{"formula": "Gd₃GaO (gadolinium gallium oxide)", "sg": "Pm-3m", "xc": "MACE-MPA-0 (machine-learned potential)", "remark": "not the ground state", "bulk modulus B0 [GPa]": 88}
{"formula": "AlGa₃Sb₃P", "sg": "R3m", "xc": "PET-OMat-S (machine-learned potential)", "bulk modulus B0 [GPa]": 51}
{"formula": "CaZn2Ga3", "sg": "P6/mmm", "xc": "PBEsol", "bulk modulus B0 [GPa]": 62}
{"formula": "Ti2AgAl3", "sg": "R-3m", "xc": "EAM (force field)", "remark": "doubtful: it relaxed to a cell whose proportions differ from the given one's by over 8%", "bulk modulus B0 [GPa]": 82}
{"formula": "SrPt₃Cu₂ intermetallic", "sg": "P6/mmm", "xc": "PET-OMat-S (machine-learned potential)", "bulk modulus B0 [GPa]": 127}
{"formula": "MgHg₂Zn₂Se₅ (magnesium mercury zinc selenide)", "sg": "I-4m2", "xc": "PBEsol", "bulk modulus B0 [GPa]": 55}
{"formula": "CsNaSe (cesium sodium selenide)", "sg": "P-6m2", "xc": "PET-OMAD-S (machine-learned potential)", "bulk modulus B0 [GPa]": 18}
{"formula": "Na₃BiSb₂Te₆", "sg": "C2/m", "xc": "PBEsol", "remark": "doubtful: it relaxed to a cell whose proportions differ from the given one's by over 8%", "bulk modulus B0 [GPa]": 31}
{"formula": "NbPt₂Al intermetallic", "sg": "P4/mmm", "xc": "HSE06", "bulk modulus B0 [GPa]": 232}
{"formula": "HfPtSi (hafnium platinum silicide)", "sg": "F-43m", "xc": "PET-OMAD-S (machine-learned potential)", "bulk modulus B0 [GPa]": 155}
{"formula": "Ag₈SnGe₃ (silver tin germanide)", "sg": "P1", "xc": "SevenNet-l3i5 (machine-learned potential)", "bulk modulus B0 [GPa]": 79}
{"formula": "Sn2SSeTe2", "sg": "P3m1", "xc": "rVV10", "remark": "doubtful: it relaxed to a cell whose proportions differ from the given one's by over 8%", "bulk modulus B0 [GPa]": 40}
{"formula": "Sr3CaLi2", "sg": "P4/mmm", "xc": "PBEsol", "bulk modulus B0 [GPa]": 14}
{"formula": "In₅As₂P₃", "sg": "R3m", "xc": "PET-MAD-S 1.6 (machine-learned potential)", "bulk modulus B0 [GPa]": 61}
{"formula": "Pd7Sn", "sg": "Fm-3m", "xc": "PBEsol", "bulk modulus B0 [GPa]": 192}
{"formula": "NaLiBF₅", "sg": "C2/c", "xc": "PBEsol", "bulk modulus B0 [GPa]": 28}
{"formula": "V₃Te₂ (vanadium telluride)", "sg": "I4/mmm", "xc": "HSE06+D3(BJ)", "bulk modulus B0 [GPa]": 88}
{"formula": "Ag₂AuIn intermetallic", "sg": "P4/mmm", "xc": "MACE-MPA-0 (machine-learned potential)", "bulk modulus B0 [GPa]": 83}
{"formula": "Li₆SbAs", "sg": "P4/nmm", "case": "2 + 2 superlattice", "xc": "PBEsol", "bulk modulus B0 [GPa]": 37}
{"formula": "SrCa2O3", "sg": "P-3m1", "xc": "SOGGA11", "bulk modulus B0 [GPa]": 79}
{"formula": "Mo₂PtRh intermetallic", "sg": "I4/mmm", "xc": "PBEsol", "bulk modulus B0 [GPa]": 302}
{"formula": "Mg₂SiGeO₆", "sg": "C2/m", "xc": "revPBE0", "bulk modulus B0 [GPa]": 196}
{"formula": "RhPtZnGa intermetallic", "sg": "Pmmm", "xc": "HSE06", "bulk modulus B0 [GPa]": 198}
{"formula": "Mg₃ZnSeTe₃", "sg": "Cm", "xc": "MACE-MPA-0 (machine-learned potential)", "bulk modulus B0 [GPa]": 40}